DFT results

## PdCu₅(100) surface [Cmmm, No. 65], 3.7 Å film
EV93 results
work function: 4.14 eV